GaFe₃Mn₃Ge (P4mm), (001) biaxial strain, ε = +2.25% / MACE-MPA-0 (machine-learned potential) / cell volume per atom 13 Å^3/atom
ordered Sn₀.₃Ge₀.₃Si₀.₄ (Imm2), uniaxial strain ε = +0.75% along [010] / LDA / computed band-gap energy 0.0 eV
WTiO₅ (Amm2), uniaxial strain ε = -0.8% along [010] / BLYP / computed band-gap energy 0.0 eV
ordered Ti₀.₅Zr₀.₅N (P-6m2) / r²SCAN+SOC (remark: doubtful) / average vF 4.171 10⁵ m/s